First-principles data

r2SCAN+rVV10 predicts that an As-for-O substitution (AsO) in α-SnO in No. 129 has a minimum As–Sn interatomic distance in charge state -1 of 2.57 angstrom and an off-center distance of the As dopant, charge state -1 of 0.26 angstrom.